## Ca<sub>5</sub>Sb<sub>2</sub>As<sub>2</sub> (100) [#64], As-terminated, with 2 Ca beneath, from the bulk band edges
DFT-HSE06 results
ionization potential: 4.60 eV

## BCAO [#148], neutral Co vacancy defect (VCo), under cobalt-rich conditions
r2SCAN+U results
defect formation energy: 3.97 eV

## ZnGa3ON3 [P1], self-trapped electron
DFT-r2SCAN results
remark: no self-trapped carrier was found
polaron self-trapping energy: 0.00 eV

## zircon-type yttrium orthovanadate, F at the O position (F<sub>O</sub>)
DFT-HSE06 results
remark: further charges may be stable
charge-state transition level (+/0) referenced to the VBM: 3.09 eV
charge-state transition level (+/0) under the CBM: 1.48 eV

## C16H15CdClN2O2S(10-1) surface [P-1, triclinic], H termination above H (out of CH2), S, C, half a layer of C, H, CH (out of CH2), CH and C, from the bulk band edges
r2SCAN+rVV10 results
electron affinity (EA): 3.70 eV

## Hg<sub>2</sub>ZnTe<sub>3</sub> [#9], Te-on-Zn antisite defect (TeZn)
r2SCAN+rVV10 with HSE06 band edges results
number of unpaired electrons (q = +2): 0.00
number of unpaired electrons (q = +1): 1
number of unpaired electrons (q = 0): 0.00

## Bi6MgO8(SO4)2 [C2], Sn on Bi's site, site 4c at 0.15 0.51 0.65, in the growth that favours it most
r2SCAN with HSE06 band edges results
formation energy (E<sub>F</sub> = E<sub>g</sub>/2): 1.78 eV

## rutile tantalum dioxide (001), terminated by a half layer of TaO<sub>2</sub>, with TaO<sub>2</sub> beneath
DFT-r2SCAN results
work function φ: 3.33 eV

## Ba<sub>2</sub>MgB<sub>6</sub>O<sub>12</sub> [#148], K at the Ba position (KBa)
DFT-HSE06 results
remark: further charges may be stable
charge-state transition level (0/−) referenced to the VBM: 0.65 eV
charge-state transition level (0/−) under the CBM: 6.54 eV

## Sm2Ti2O5S2 [I4/mmm], interstitial H
DFT-HSE06 results
remark: 4f levels left out
charge-state transition level (+/0) referenced to the VBM: 1.98 eV
charge-state transition level (+/0) under the CBM: 0.00 eV

## (Gd<sub>0.375</sub>Bi<sub>0.625</sub>)<sub>2</sub>Sn<sub>2</sub>O<sub>7</sub> [#227], random solid solution
DFT-r2SCAN results
remark: The cell didn't keep the structure that is given, since the atoms of one kind of site moved 0.27 Å together, so its values are those of a distorted form
average magnitude of the local Gd spin moment (atomic spheres): 6.85 μ_B

## ZnV2O6 [Pbcn], neutral Zn vacancy, Zn-rich
DFT-r2SCAN results
defect formation energy: 6.33 eV

## Ca<sub>5</sub>(BO<sub>3</sub>)<sub>3</sub>F [#8], O-on-F antisite defect (OF)
r2SCAN with HSE06 band edges results
remark: further charges may be stable
emission FWHM at 300 K for electron capture in charge state 0: 0.73 eV

## InSeF [#12]
r2SCAN+rVV10 results
vertical distance between the top and bottom atoms of a layer: 3.52 angstrom
centre-to-centre layer separation in the crystal: 5.53 angstrom
shortest distance between atoms in adjacent layers: 3.54 angstrom

## Mg<sub>2</sub>ZnSeS<sub>2</sub> [#36], N at the Se position (NSe)
DFT-HSE06 results
charge-state transition level (0/−) referenced to the VBM: 0.96 eV
charge-state transition level (0/−) under the CBM: 2.85 eV

## Zr<sub>5</sub>Te<sub>6</sub> [#164], Te vacancy hopping, path: the easiest that leads in all three directions
r2SCAN+rVV10 on a learned potential's paths results
E<sub>m</sub> (3D): 2.49 eV

## ZnBe<sub>2</sub>Se<sub>3</sub> [#9], Gd at the Zn position (GdZn)
DFT-HSE06 results
remark: further charges may be stable; 4f levels left out
charge-state transition level (+/−) referenced to the VBM: 2.97 eV
charge-state transition level (+/−) under the CBM: 0.56 eV

## Ba<sub>8</sub>Al<sub>10</sub>O<sub>5</sub>(BO<sub>3</sub>)<sub>12</sub> [#2], O self-interstitial (O<sub>i</sub>), in the growth limit that most favours this defect
r2SCAN with HSE06 band edges results
E<sub>form</sub> at the VBM (q = +1): 1.47 eV
E<sub>form</sub> at the VBM (q = 0): 2.40 eV
E<sub>form</sub> at the VBM (q = -1): 4.97 eV
E<sub>form</sub> at the VBM (q = -2): 8.24 eV

## copper tantalum telluride [#215]
r2SCAN+rVV10 results
first-neighbor distance r(Cu–Te): 2.59 angstrom
first-neighbor distance r(Ta–Te): 2.65 angstrom

## Ba2ScGaO5 [Imma], (121) surface, ending in Sc2O3 over O, from the bulk band edges
DFT-r2SCAN results
electron affinity (EA): 1.86 eV

## Zn3Al5 [P4/mmm], (100) surface, ending in half a plane of Zn2Al2 over ZnAl3
DFT-r2SCAN results
direction-averaged surface stress (tensile positive): 1.4 N/m

## Mg3Ir [P63/mmc], neutral Mg vacancy, site 4f at 1/3 2/3 0.58, Mg-rich
DFT-r2SCAN results
unrelaxed E<sub>form</sub>: 2.11 eV
ΔM<sub>net</sub>: 0.0 μ_B

## Ba<sub>2</sub>MoO<sub>5</sub> [#33], neutral Ba vacancy defect (VBa), lattice site 4a (0.02 0.21 0.0), μ_Ba at the Ba-rich limit
DFT-r2SCAN results
ΔM<sub>net</sub>: 0.0 μ_B

## BaSi(PO<sub>4</sub>)<sub>2</sub> (001) [#12], terminated by a half layer of Ba, with O beneath, from the bulk band edges
DFT-r2SCAN results
electron affinity (EA): -2.32 eV

## CuBSe<sub>2</sub> [#33], B-on-Se antisite defect (BSe), 4a site at (0.11, 0.14, 0.61)
r2SCAN with HSE06 band edges results
remark: further charges may be stable
ZPL position for hole capture by a center of charge -3: 1.78 eV
reorganisation energy λ for hole capture by a centre of charge -3: 0.20 eV
mean phonon energy E<sub>ph</sub> for capture of a hole by the -3 charge state: 41 meV
classical energy barrier for hole capture by multiphonon emission at charge -3: 3.03 eV
peak emission energy E<sub>em</sub> for hole capture at charge -3 (if radiative): 1.57 eV
emission linewidth at 300 K for hole capture by the -3 charge state: 0.27 eV

## GeSi<sub>2</sub>O<sub>6</sub> [#15], self-trapped hole (STH)
DFT-r2SCAN results
polaron self-trapping energy: 0.71 eV
energy level above the valence band maximum: 2.15 eV
distortion energy E<sub>dist</sub>: 1.44 eV
hopping energy barrier E<sub>hop</sub>: 0.25 eV

## wurtzite AlN [P63mc], Ga on Al's site next to Sc on Al's site
DFT-r2SCAN results
pair binding energy (energy released on pairing) for (Ga<sub>Al</sub>–Sc<sub>Al</sub>) (q = 0) from Ga<sub>Al</sub> (q = 0) + Sc<sub>Al</sub> (q = 0): -0.01 eV

## Ce<sub>2</sub>AgBr<sub>8</sub> [#12]
r2SCAN+rVV10 results
energy of exfoliation: 13.5 meV Å⁻²
exfoliation energy E<sub>exf</sub>: 65 meV atom⁻¹
monolayer work function: 6.30 eV
monolayer total magnetic moment: 1 μB per formula unit

## diamond-cubic Ge [Fd-3m], C on Ge's site next to P on Ge's site
DFT-r2SCAN results
charge-state transition level (+/0) referenced to the VBM: 0.14 eV
charge-state transition level (0/−) referenced to the VBM: 0.39 eV

## Er2MgSe4 [Fd-3m], Br on Se's site, in the growth that favours it most
r2SCAN+rVV10 with HSE06 band edges results
E<sub>form</sub> at the VBM (q = +1): -1.56 eV
E<sub>form</sub> at the VBM (q = 0): 0.59 eV

## monoclinic dicopper tin trisulfide (110), S-terminated, with Cu beneath
DFT-r2SCAN results
work function φ: 5.76 eV

## LaMoO4 [Cmcm], (100) surface, ending in LaMoO4 over LaMoO4, from the bulk band edges
r2SCAN+U results
ionization potential: 4.87 eV